Within TASK, In2GaAlSb4 (space group Pmm2) is found to have an electron band mass of 0.05 mₑ.

CsLiCu2Br4 (space group I222) was studied in PET-OMAD-S (machine-learned potential), where its formation enthalpy equals -1.0 eV per atom.

Within r2SCAN meta-GGA, NbW2C2N (space group Amm2) is found to have a Debye temperature derived from elastic moduli of 674.6 K.

Within DFT (PBEsol), BeTa (space group Cmcm) is found to have a bulk resistivity at room temperature of 25 μΩ-cm.

Within DFT (PBEsol), CdAlNO (space group Pmc21) (remark: without LO-TO splitting) is found to have a highest-frequency Γ mode without LO–TO splitting of 734 1/cm.

Within DSH+SOC, Tl2PdCl3Br (space group Amm2) (+1.6% [001] uniaxial strain, lateral dimensions fixed) is found to have a theoretical minimum direct band gap of 3.918 eV.

Cd4Zn2Se2Te3S (space group P1) (biaxial ε_∥ = +1%, (100) plane) was studied in HSE06 hybrid DFT, where its maximum first-shell bond length around zinc equals 2.708 Å and its ε_zz (z normal to the (100) plane) equals -0.721 %.

magnesium boronitride (space group P4/mmm) (at 12 gigapascals) was studied in PET-MAD-S 1.6 (machine-learned potential) (remark: without LO-TO splitting), where its highest-frequency Γ mode without LO–TO splitting equals 1842 1/cm.

Within r2SCAN meta-GGA, CuIn5S4Se4 (space group P-42m) is found to have an atomic volume of 27 Å^3/atom.

Au3AgZn4 (space group R-3m) (strained +3.38% in shear between [0001] and [11-20]) was studied in DFT-LDA, where its electronic density of states near the Fermi level (within about 0.2 eV) equals 0.240 states/eV per atom.

Within DFT-LDA, ZrTi3Sb2P2 (space group P3m1) (remark: doubtful: it includes the strain energy of another functional's geometry) is found to have a formation enthalpy of -1.1 eV per atom.

Hf3Pt2SSe9 (space group P3m1) (+1% [1-100] uniaxial strain, lateral dimensions fixed) was studied in r2SCAN+rVV10, where its lowest zone-centre optic mode frequency (negative when imaginary) equals 12.19 1/cm.

Cd3BeSeTe3 (space group R3m) was studied in r2SCAN meta-GGA (remark: without LO-TO splitting), where its highest-frequency Γ mode without LO–TO splitting equals 509 1/cm.

Within r2SCAN meta-GGA, ScAuAg (space group I4mm) ([110] axis strained uniaxially by +2%) is found to have an avg. transverse strain ε_T of -0.374 %.

Within DFT (PBEsol), LaBiO2Cl2 (space group P4mm) is found to have a formation enthalpy of -2.3 eV per atom.

Within HSE12+SOC, HfIrCu (space group Cmcm) (biaxial ε_∥ = +0.8%, (010) plane) is found to have an atomic volume of 16 Å^3/atom.